First-principles data

1. Ru(0001), with a quarter layer of O in hcp hollows (2×2), surface Ru atom (bonded to 9 Ru, and to Cl of the adsorbate; 1.2 Å below the adsorbate-free surface's top heavy atom; one of 2 alike) beside intact adsorbed WCl5, coverage 0.99 per nm²: r2SCAN+rVV10 minimum Ru–Ru bond length 2.59 angstrom, maximum Ru–Ru bond length 2.73 angstrom, bond length between surface Ru and adsorbate Cl 2.46 angstrom